DFT results

BaHfB2O6(0001) surface (R-3c) by r²SCAN → valence band maximum below the vacuum level 4.19 eV
ZnBa3Sb2O9(10-10) surface (P63/mmc) by r²SCAN → valence band maximum below the vacuum level 4.79 eV
BaAgSeF (P4/nmm), (102) surface by r²SCAN → valence band maximum below the vacuum level 3.92 eV
Y2Ba3F12(201) surface (P4/mbm) by r²SCAN → valence band maximum below the vacuum level 8.32 eV
Cd2Zn2TeSe3 (C2), (30-1) surface by r²SCAN → valence band maximum below the vacuum level 5.76 eV
ordered CdTe0.2Se0.8(11-20) surface (R3m) by r²SCAN → valence band maximum below the vacuum level 5.77 eV
Sc2CaSe4(111) surface (P2/m) by r²SCAN → valence band maximum below the vacuum level 5.48 eV
Hg3CdTe4 (P-43m), (100) surface by r²SCAN+rVV10 → valence band maximum below the vacuum level 5.36 eV